Calculated properties

Task: estimate the HSE06 result for CsAs4O6I [P6/mmm].
Answer: calculated least direct gap 4.10 eV

Task: estimate the HSE06 result for Sc4O5S [P-3m1].
Answer: calculated least direct gap 3.99 eV

Q: What does HSE06 give for ZnNiF6 [P42nm]?
A: The calculated least direct gap is 3.76 eV.

Task: estimate the r2SCAN+rVV10 result for TlCaCl3 [Pnma].
Answer: calculated least direct gap 4.83 eV

Task: estimate the HSE06 result for Mg3BN3 [P63/mmc].
Answer: calculated least direct gap 2.53 eV

Task: estimate the r²SCAN result for RbAlW2O8 [P-3m1].
Answer: calculated least direct gap 5.21 eV

Task: estimate the HSE06 result for Na2ZnCl4 [Fd-3m].
Answer: calculated least direct gap 5.70 eV

Task: estimate the r2SCAN+rVV10 result for CdTh(AsO4)2 [I-4].
Answer: calculated least direct gap 3.80 eV

Task: estimate the r²SCAN result for YAl3C3 [P63/mmc].
Answer: calculated least direct gap 1.23 eV

Q: What does HSE06 give for ZrBr4 [Pca21]?
A: The calculated least direct gap is 3.86 eV.

Q: What does HSE06 give for Ag2WSe4 [I-42m]?
A: The calculated least direct gap is 1.94 eV.

Q: What does HSE06 give for AlGeSe [P-3m1]?
A: The calculated least direct gap is 1.45 eV.

Q: What does r2SCAN+rVV10 give for CdSb2O6 [P21212]?
A: The calculated least direct gap is 0.37 eV.

Task: estimate the HSE06 result for Cs2PdBr4 [P4/mmm].
Answer: calculated least direct gap 2.82 eV

Task: estimate the PBEsol result for RaSr2TeO6 [R3].
Answer: calculated least direct gap 3.41 eV

Task: estimate the HSE06 result for Tl5Se2Br [I4/mcm].
Answer: calculated least direct gap 0.52 eV